Simulation summary

- Sr2Rh4GaGe3 (P-4m2, no. 115): DFT-r2SCAN average QTAIM charge of Sr 1.39 e, average QTAIM charge of Rh -0.80 e, average QTAIM charge of Ga 0.35 e, average QTAIM charge of Ge 0.02 e
- Ba3AlBi3 (Cmce, no. 64): r²SCAN+rVV10 average QTAIM charge of Ba 1.29 e, average QTAIM charge of Al 1.22 e, average QTAIM charge of Bi -1.70 e
- W2CrAl (Immm, no. 71): DFT-r2SCAN average QTAIM charge of W -0.73 e, average QTAIM charge of Cr 0.17 e, average QTAIM charge of Al 1.29 e
- Nb6Zn7 (R-3m, no. 166): DFT-r2SCAN average QTAIM charge of Nb 0.52 e, average QTAIM charge of Zn -0.44 e
- C8H6ClN3O (P-1, no. 2): r²SCAN+rVV10 average QTAIM charge of C 0.43 e, average QTAIM charge of H 0.18 e, average QTAIM charge of O -1.27 e, average QTAIM charge of N -1.01 e, average QTAIM charge of Cl -0.28 e
- K6HgF8 (R-3, no. 148): DFT-r2SCAN average QTAIM charge of K 0.88 e, average QTAIM charge of Hg 1.25 e, average QTAIM charge of F -0.82 e
- GaMoF6 (R-3, no. 148): r²SCAN+U average QTAIM charge of Ga 2.24 e, average QTAIM charge of Mo 2.24 e, average QTAIM charge of F -0.75 e
- Cu2AsSe2S (Cmc21, no. 36): DFT-r2SCAN average QTAIM charge of Cu 0.50 e, average QTAIM charge of As 0.65 e, average QTAIM charge of Se -0.49 e, average QTAIM charge of S -0.69 e
- Y2BiSe (R-3m, no. 166): r²SCAN+rVV10 average QTAIM charge of Y 1.69 e, average QTAIM charge of Bi -1.74 e, average QTAIM charge of Se -1.65 e
- RbEuIrH6 (F-43m, no. 216): DFT-r2SCAN average QTAIM charge of Rb 0.76 e, average QTAIM charge of Eu 1.55 e, average QTAIM charge of Ir 0.05 e, average QTAIM charge of H -0.39 e
- La5RhAg4 (P4/mmm, no. 123): DFT-r2SCAN average QTAIM charge of La 1.31 e, average QTAIM charge of Rh -1.56 e, average QTAIM charge of Ag -1.25 e
- MoSe2Cl12 (Fdd2, no. 43): r²SCAN+U+rVV10 average QTAIM charge of Mo 2.00 e, average QTAIM charge of Se 1.33 e, average QTAIM charge of Cl -0.39 e